DFT results

| compound | space group | case | theory | remark | result | experiment |
|---|---|---|---|---|---|---|
| ordered Mg0.25Cd0.75Se | P3m1 | - | DFT (r2SCAN) | - | lowest optical-branch frequency at the BZ center (negative for an imaginary mode) 29.11 cm⁻¹; κ_l,avg (300 K) 6.227 W/m·K; lattice thermal conductivity κ_⊥ (normal to c) at room temperature 6.868 W/m·K; c-axis component of the lattice thermal conductivity tensor at room temperature 4.945 W/m·K; average lattice thermal conductivity of the isotopically pure crystal at room temperature 6.396 W/m·K | - |
| Al2SSeTe | Cm | - | DFT (r2SCAN) | without LO-TO splitting | highest Γ-point phonon frequency 418 cm⁻¹ | - |
| NbCu | P2/m | - | DFT (LDA) | - | density of states within about 0.2 eV of the Fermi energy 0.813 states/eV per atom | - |
| Ca4PTe2Cl | I4/mmm | - | DFT (PBEsol) | - | lowest optical-branch frequency at the BZ center (negative for an imaginary mode) 48.73 cm⁻¹; average electronic part of the relative permittivity 6.259; mean long-wavelength refractive index 2.502; double refraction (n_e − n_o) -0.015 | - |
| La2AuGe | Fm-3m | - | mBEEF | - | cell volume per atom 26 Å^3/atom | - |
| KAlSnO4 | I-4 | - | DFT (PBEsol) | - | bulk modulus 35 GPa | - |
| AlSCl | P3m1 | +1.5% uniaxial deformation along [1-100], cell otherwise fixed | HSE06+D3 | - | calculated min. direct gap 5.052 eV; ΔE vs. the undeformed cell 1.403 meV/atom; uniaxial tensile stress (negative in compression) 1.294 GPa | - |
| PbSn4SeTe4 | I4mm | +1% biaxial strain in the (100) plane | hybrid DFT (HSE06) | - | cell volume per atom 33 Å^3/atom | - |
| Ge-I | - | - | DFT (LDA) | - | density of states within about 0.4 eV of the Fermi energy 0.045 states/eV per atom | - |
| CdSn4Te5 | I4 | - | DFT (PBEsol) | - | formation enthalpy -0.3 eV/atom | - |
| Sc4GaAs5 | Imm2 | on the lattice of In4GaAs5 | optB88-vdW | - | calculated min. direct gap 1.461 eV | - |
| ordered PbZnSe1.5Te0.5 | Pm | - | DFT (r2SCAN) | - | lowest optical-branch frequency at the BZ center (negative for an imaginary mode) 32.75 cm⁻¹ | - |
| VO2 | P63/mmc | - | rVV10 | without LO-TO splitting | highest Γ-point phonon frequency 715 cm⁻¹ | VO2 (low-temperature phase, P21/c): highest zone-centre phonon = 710 cm⁻¹ (infrared-active, E perpendicular to a_m, infrared spectroscopy) |
| SbSeCl | C2/m | - | HSE06+D3 | - | calculated min. direct gap 2.047 eV | - |
| Cu2HgSnSeS2Te | Cm | - | DFT (r2SCAN) | - | cell volume per atom 24 Å^3/atom | - |
| Cu2IrGa | P4/mmm | - | PET-OMAD-S (machine-learned potential) | without LO-TO splitting | highest Γ-point phonon frequency 237 cm⁻¹ | - |